{"formula": "ferroelectric Pca2_1 ZrO2(001) film sandwiched between Al(111) electrodes under short-circuit conditions", "case": "8 cation planes thick, fcc Al strained to fit the film, abrupt single-domain model, polarization counted from cubic fluorite", "xc": "PBEsol on r2SCAN+rVV10 geometries", "remark": "the same calculation in r2SCAN+rVV10 missed its lab check; the electrode is strained by up to 6.5%; includes any change in the interface's bonding", "ΔφBn on switching P from pointing toward the electrode to pointing away from it [eV]": -0.22}
{"formula": "N diffusion into the stepped Ir(211) surface", "case": "the most weakly bound atom of an adsorbed layer of 5.5 N atoms/nm² (4 per cell), with the others left on the surface, from its most stable site up to 2.15 Å deep to that 2.15 to 4.3 Å deep", "xc": "rev-vdW-DF2", "remark": "not checked against measurements", "overall activation energy (no ZPE) [eV]": 2.47, "ZPE(TS) − ZPE(IS) [eV]": -0.02, "pre-exponential factor k0 of the rate coefficient at 300 °C [s⁻¹]": 7.8e+12}
{"formula": "In-Ga-Zn oxide (amorphous, 1:1:4 metal atomic ratio)", "case": "Zn atom (bonded to 4 O; 3.31 Å from the defect) at an O vacancy holding one H (charge -1; as H on metal; the missing O was bonded to 1 In and 2 Zn; nearest metals Zn at 1.6 Å, Zn at 1.8 Å, In at 1.8 Å, Zn at 2.8 Å and In at 2.9 Å)", "xc": "DFT-r2SCAN", "remark": "such values missed their lab check; a learned potential made the glass; metals trap two of the electrons, and in HSE06 such forms are almost never as stable as charge +1", "⁶⁷Zn quadrupolar coupling constant C_Q [MHz]": -23.4, "ηQ": 0.80}
{"formula": "antipolar orthorhombic (Pbca) ZrO2 with Ce on 6.25% of the cation sites", "case": "clamped to the polar phase's (001) plane at +3% biaxial strain, in its own lowest orientation, one quasi-random Zr30Ce2O64 cell", "xc": "r2SCAN+rVV10", "remark": "not checked against measurements", "shortest pseudocubic lattice parameter [Å]": 4.932, "intermediate-length cell edge in the pseudocubic setting [Å]": 5.240, "max(apc, bpc, cpc) [Å]": 5.447}
{"formula": "α-cristobalite SiO2(101) with 4.9 single silanols per nm²", "case": "band of the O-H stretch of weakly hydrogen-bonded OH bonded to Si (one mode per cell) at the reacting site before the step O-HfCl3* + H2 → O-HfHCl2* + HCl (earlier: HfCl4 binds at O-H and loses Cl as HCl), 1.6 nm² cell", "xc": "DFT-PBEsol", "remark": "not checked against measurements; rough, from few k-points", "IR intensity per cell summed over both in-plane directions [km/mol]": 220}
{"formula": "a-GaZnO (Ga:Zn = 1:5)", "case": "O atom (bonded to 1 Ga and 2 Zn; to 1 Ga and 3 Zn without the defect; 2.85 Å from the defect) at an O vacancy holding two H (charge 0; as two H on metals; the missing O was bonded to 1 Ga and 3 Zn; nearest metals Ga at 1.8 Å, Zn at 2.0 Å, Zn at 2.7 Å, Zn at 2.8 Å and Zn at 3.1 Å)", "xc": "LAK on r2SCAN geometries", "remark": "such values missed their lab check; a learned potential made the glass", "¹⁷O QCC (C_Q) [MHz]": 2.68}
{"formula": "4H-silicon carbide", "case": "B_Si-Mg_Si complex, 4H polytype, charge 0, spin 3/2, on the quasi-cubic site of Si and the quasi-cubic site of Si, about C1 symmetry, nucleus: Mg with 4 C at 2.12 to 2.16 Å, part of the defect, 2.12 Å from the atom with the most spin", "xc": "r2SCAN on HSE06 geometries", "remark": "the ground state is unsure", "net unpaired spin inside the atomic Voronoi polyhedron [electrons]": 0.146}
{"formula": "arsenic replacing one titanium atom 1.3 Å below the silicon-terminated (021) face of C49-TiSi2", "case": "axes a < c < b, As relaxes off the site", "xc": "rev-vdW-DF2", "remark": "this method missed its lab check on pure metals; the real surface would probably be partly covered by its own adatoms; metastable, as the impurity lies lower away from the site", "As-on-Ti defect formation energy E_f (chemical potentials: gas-phase AsH3 − 3/2 H2 for As, elemental solid for Ti) [eV]": 1.57}
{"formula": "reaction SiH2Cl2* → SiHCl2* + H* on Ru/Si-terminated CsCl-type RuSi(110) precovered with 7.2 Cl per nm²", "case": "0.97 nm² cell", "xc": "harmonic transition-state theory on rev-vdW-DF2", "remark": "this method missed its lab check on clean surfaces' barriers; the layer rearranges into a higher form than its reference, and a lower one may exist; an adsorbed state may be short-lived; the surface itself rearranges", "log10 of the reverse rate constant in s⁻¹ at 300 °C, per site at unit coverages": 10.2}
{"formula": "gaseous Ru(acac)2I", "case": "acac: acetylacetonate", "xc": "ωB97M-V//ωB97X-D3(BJ)", "ground-state spin multiplicity": 2}
{"formula": "aqueous [GeOF2]²⁻ ion", "case": "trigonal pyramidal, singlet", "xc": "B3LYP-D4/C-PCM with 12 explicit outer waters", "⟨d(Ge–F)⟩ [Å]": 1.973, "Ge–oxo bond length (avg.) [Å]": 1.781, "number of solute–H···OH₂ hydrogen bonds to the outer waters": 0.00, "hydrogen-bond number NHB (donor: outer waters, acceptor: solute)": 6}
{"formula": "rutile germania", "sg": "No. 136", "case": "Ir_Ge", "xc": "DFT-r2SCAN", "minimum Ir–O interatomic distance in charge state +2 [Å]": 1.89, "off-center displacement of Ir (charge state +2) [Å]": 0.01, "minimum Ir–O interatomic distance in charge state +1 [Å]": 1.93, "off-center displacement of Ir (charge state +1) [Å]": 0.00, "minimum Ir–O interatomic distance in charge state 0 [Å]": 1.95, "off-center displacement of Ir (charge state 0) [Å]": 0.00}
{"formula": "bilayer of GaSe-type In2SSe (Se-In-In-S from the bottom) on GaSe-type In2SSe (S-In-In-Se from the bottom) sliding from AbbA BaaB to AbbA CbbC stacking", "case": "sites lettered from the bottom, anions in capitals", "xc": "r2SCAN+rVV10", "remark": "not checked against measurements", "peak interlayer shear stress (out of AbbA BaaB stacking) [MPa]": 274}
{"formula": "ferroelectric orthorhombic hafnia", "case": "C_O-Si_Hf complex, charge +1, spin 1/2, on the O site with 4 Hf at a mean 2.18 Å, about C1 symmetry, nucleus: O with 1 C at 1.43 Å and 3 Hf at 2.13 to 2.36 Å, 1.43 Å from the atom with the most spin", "xc": "DFT-HSE06", "remark": "the electron may be partly the host's own", "isotropic hyperfine interaction with the oxygen-17 nucleus [MHz]": -8.73, "¹⁷O anisotropic HFCC A_aniso (A∥ = A_iso + 2A_aniso) [MHz]": -14.9, "quadrupolar coupling constant χ of oxygen-17 [MHz]": -7.46, "quadrupolar asymmetry parameter ηQ": 0.08, "net unpaired spin inside the atomic Voronoi polyhedron [electrons]": 0.087, "atomic s spin population ρs (PAW sphere) [electrons]": 0.001}
{"formula": "reaction Cu(vtms)* → Cu* + vtms* on Al/Cu-terminated θ-CuAl2(101)", "case": "vtms: vinyltrimethylsilane, SiC5H12", "xc": "optB88-vdW//rev-vdW-DF2", "remark": "the same calculation in rev-vdW-DF2 missed its lab check; the saddle has no imaginary mode on a rigid slab", "forward activation barrier from the adsorbed reactant [eV]": 0.30}
{"formula": "(110) surface of tungsten, initially bare, with 3.5 hydrogen atoms added per square nanometer", "case": "recoil ejection of W from the surface, kick along the outward normal to the W atom, which has 10 W-W and 1 W-H bonds to the surface and lies 1.06 Å below the highest atom, 0.85 nm² cell at 0 K", "xc": "PBEsol on r2SCAN geometries", "remark": "the same calculation in r2SCAN missed its lab check on differences between elements' cohesive energies; the free atom's calculated spin isn't the real one's", "energy required to fully detach neutral W without re-optimisation of any atomic positions [eV]": 11.37}